Computed values

1. otherwise H-passivated Si(110) surface, reaction SiH3CH3(g) → SiH3* + CH3* (dissociative adsorption) at two top atoms that surface each other across a trough (bare Si and bare Si), 1.25 nm² surface cell: RPBE//r2SCAN+rVV10 (remark: r2SCAN+rVV10 missed its lab check on barriers) surface reaction barrier from the adsorbed reactant, E_act 0.85 eV, apparent barrier referenced to separated reactants 0.96 eV, reverse reaction barrier 2.47 eV, energetic span δE, max(Ej − Ei) with state j after state i 0.96 eV
2. α-cristobalite SiO2(101) at a hydroxyl coverage of 4.9 nm⁻² (one OH per silanol Si), reaction O-H* + Si2H6 → O-SiH2(SiH3)* + H2 (first ligand exchange), 1.63 nm² supercell: rev-vdW-DF2//r2SCAN+rVV10 (remark: r2SCAN+rVV10 missed its lab check on barriers) E(TS) − E(adsorbed reactants) 1.62 eV, E(TS) − E(separated reactants) 1.29 eV, activation barrier for the reverse reaction, starting from the adsorbed products 2.25 eV, overall kinetic barrier (largest E_later − E_earlier over all pairs of states, counting desorption) 1.62 eV